Simulation summary

Calculations on rutile-type ruthenia with PBE0 yield a spin moment of Ru of 1.08 μB.